InClF2 (space group Imma), (0 1 0) face
functional: band alignment in G0W0 (on r²SCAN's bands)
remark: about 0.5 eV more on a face of like energy
ionisation energy by G0W0: 10.41 eV
electron affinity by G0W0 at the most stable face: 5.68 eV

HoWO4Cl (space group C2/m)
functional: r²SCAN
volume: 17 Å³/atom